DFT results

1. pristine Ru(0001), bis(ethylcyclopentadienyl)ruthenium adsorbed on a full inhibitor layer of HCOOH (bound by HCOOH → CHO2* + ½ H2; 7.6 per nm²), less one molecule per cell,, A = 1.57 nm² per cell: r2SCAN+rVV10 smallest separation between an H atom of the molecule and an O atom of an inhibitor 2.34 angstrom, Δz of the precursor's Ru from the undisturbed layer's top heavy atom, positive above it 3.4 angstrom, Bader charge of the adsorbate 0.01 e
2. Cu3Au-type VIr$_3$, structure optimized with r2SCAN: hybrid DFT (HSE06) average Fermi velocity 8.12 ×10⁵ m/s
3. hydroxylated monoclinic HfO$_2$(-111) with 2.3 terminal and 2.3 bridging OH/nm², reaction (O)2Hf(NMe2)2* + H2O → (O)2Hf(NMe2)(OH)* + HNMe2 (co-reactant's ligand exchange; following O-H* + Hf(NMe2)4 → O-Hf(NMe2)3* + HNMe2 and then O-H* + O-Hf(NMe2)3* → (O)2Hf(NMe2)2* + HNMe2; the grafted Hf is bonded to four O of the surface), A = 1.31 nm² per surface cell: transition-state theory on rev-vdW-DF2//r2SCAN+rVV10 (remark: r2SCAN+rVV10 missed its lab check on barriers; the barrier may be largely the molecule's release from another site; the products lie above the transition state) log10(k/s⁻¹) from the adsorbed state at 100 °C 4.3, log10(k/s⁻¹) from the adsorbed state at 200 °C 6.1, log10(k/s⁻¹) from the adsorbed state at 300 °C 7.3, log10(k/s⁻¹) from the adsorbed state at 400 °C 8.1
4. low-cristobalite SiO$_2$(101) carrying 4.9 single silanol (≡Si–OH) sites per nm², etch step (*O)2TiF2 + H2O(g) → (*O)TiF2(OH) + *OH (H2O breaking the Ti-O back bond; once the site has reacted with 1 HF; Ti in place of the reacting Si atom; the site also has a dative bond to *OH), simulation cell of 1.63 nm²: rev-vdW-DF2//r2SCAN+rVV10 (remark: not checked against measurements; other bonds change too) reaction energy at the most favourable site found (product relative to separated reactants) -0.02 eV
5. amorphous In-Zn mixed oxide with a molar In-to-Zn ratio of 1:3, In atom (with a share of the trapped electrons; neighbours O at 2.14, 2.17, 2.19 and 2.36 Å; nearest metal Zn at 2.94 Å; 1.86 Å from the defect) at an O vacancy (charge 0; the missing O was bonded to 1 In and 3 Zn; nearest metals Zn at 1.6 Å, Zn at 1.8 Å, In at 1.9 Å, Zn at 3.1 Å and Zn at 3.2 Å): DFT (r2SCAN) (remark: a learned potential made the glass; it may ionize in a larger cell) excess s-electron population in the atomic sphere over that of the same atom in the absence of the defect 0.09
6. fluorinated rutile TiO2(110), with 5.2 terminal F and 5.2 bridging F per nm², etch step *TiF2 + *O + HF(g) + HF(g) → *TiF2-F + *O-H + HF(g) (HF splitting its H-F bond over TiF2 and O, with a second HF as the proton's relay), at a site where one Ti atom starts bonded to O at 1.86, O at 1.90, O at 1.90, O at 2.02, F at 1.97, F at 1.97 Å, 1.15 nm² cell: rev-vdW-DF2//r2SCAN+rVV10 (remark: not checked against measurements; sensitive to the slab's thickness; the surface is metastable, as it has a lower form) E(TS) − E(adsorbed state) 1.16 eV, transition-state energy relative to the separated reactants 0.62 eV, barrier for the reverse step, starting from the adsorbed products 0.30 eV
7. gaseous Fe(guan)3, guan: N,N'-diisopropyl-2-dimethylamidoguanidinato: ωB97M-V//PBE0-D3(BJ) (remark: a ground state's spin is unsure) energy of the doublet relative to the sextet 35.8 kJ/mol, energy of the quartet relative to the sextet 54.2 kJ/mol
8. reaction of [Sn(OH)$_6$]²⁻ with Cl⁻ and H⁺ in water to give [SnCl(OH)$_5$]²⁻ and H$_2$O: PBE0-D3(BJ)/SMD//B3LYP-D4 with 12 explicit outer waters (remark: not checked against measurements, and ωB97M-V/SMD's mean absolute error on binding constants is 1.8 log units) log_10 K (25 °C) 5.5
9. a-InGaZnO$_4$ at a low density of 5.53 g/cm³, Zn atom (bonded to 4 O; 3.15 Å from the defect) at an O vacancy holding one H (charge +1; as H on metal; the missing O was bonded to 1 Ga and 2 Zn; nearest metals Ga at 1.7 Å, Zn at 2.0 Å, Ga at 3.0 Å, Zn at 3.1 Å and Ga at 3.7 Å): DFT (r2SCAN) (remark: such values missed their lab check; a learned potential made the glass) ⁶⁷Zn quadrupolar coupling constant C_Q 33.6 MHz, quadrupolar asymmetry parameter η$_Q$ 0.67
10. tin substituting for indium near the interface of amorphous Al$_2$O$_3$ on amorphous In$_3$GaZn$_2$O$_8$, 2.4 angstroms inside the In$_3$GaZn$_2$O$_8$ (amorphous) from interface 1: TASK (remark: one site in one model; shallow levels aren't counted) lowest-formation-energy charge state across the whole amorphous In$_3$GaZn$_2$O$_8$ band gap 1 e
11. H$_2$PO$_4$⁻-assisted hydrolysis of the Si–O bond in Si(OH)$_3$-OSi(OH)$_3$ (SiO$_2$ cluster model) in aqueous solution, microsolvated by 3 extra waters, 1 mol/L etchant, associative route: ωB97M-V/SMD//B3LYP-D4 (remark: this method missed its lab check) Gibbs free energy of association of the separated reactants into the reactant complex at 25 °C -14.6 kJ mol⁻¹, Gibbs free energy of the first transition state (Si-O bond formation and H transfer) relative to the separated reactants at 25 °C 50.3 kJ mol⁻¹, Gibbs free energy of the intermediate (adduct) relative to the separated reactants at 25 °C 43.8 kJ mol⁻¹, ΔG(TS2, Si–O cleavage + H transfer) vs. separated reactants at 25 °C 52.2 kJ mol⁻¹, Gibbs free energy of the product complex relative to the separated reactants at 25 °C 3.9 kJ mol⁻¹
12. gas-phase dissociation CH2=CMeCOOMe⁻ → CH3C(CH2)CO2 + CH3⁻, parent molecule: methyl methacrylate: ωB97M-V//ωB97X-D3(BJ) (remark: not checked against measurements; the ion is at best metastable) dissociation energy D_0 3.57 eV
13. nitrogen as an impurity at the asymmetrical 52.2° (3 -4 0)//(2 -11 10) boundary (Σ = 75) in b.c.c. tungsten, lowest-energy configuration found, 2.66 solute atoms/nm²: LAK + Landauer transport (remark: the same calculation in r2SCAN missed its lab check on pure metals' clean boundaries) impurity-induced excess boundary resistance (resistance × area) 0.030 fΩ m², areal resistance 2.04 fΩ m², average probability that an electron coming from the (3 -4 0) grain is reflected 59.2 %, average probability that an electron coming from the (2 -11 10) grain is reflected 59.0 %, area-normalised Landauer conductance, G/A 0.2898 ×10¹⁵ S/m²
14. single-layer In$_2$S$_3$ with an α-In$_2$Se$_3$-type structure, fixed-cell homogeneous polarization reversal path at a biaxial strain of -1%: DFT (PBEsol) (remark: not checked against measurements) switching barrier 22.20 meV per 5-atom cell
15. gaseous FeI2(CO)4⁻, doublet, anion of: tetracarbonyldiiodoiron: ωB97X-D3(BJ) shortest central atom–ligand distance d(Fe–I) 2.935 angstrom, longest Fe–I distance from the central atom to a ligand 3.105 angstrom, center-to-ligand Fe-C separation 1.856 angstrom, minimum bond angle θ(C–Fe–C) 90 °, maximum bond angle θ(C-Fe-C) 179 °, smallest C–Fe–I valence angle 89 °
16. a shorted capacitor of polar (Pca21) Hf0.5Zr0.5O2 (001) between Nb(110) electrodes, 8 cation planes thick, ordered alloy, bcc Nb strained to fit the film, abrupt single-domain model, polarization counted from cubic fluorite, at the interface that the polarization points toward: r2SCAN+rVV10 (remark: not checked against measurements; the film reconstructed here) interfacial separation (outermost film cations to first electrode plane) 2.61 angstrom, buckling of the first electrode layer 0.61 angstrom, Bader charge per unit area of the electrode half nearer the interface 2.01 e/nm², average net charge on the film's outermost oxygen atoms from Bader analysis -1.36 e, maximum vertical offset Δz of the film's O from its outermost cations (positive toward the electrode) 1.08 angstrom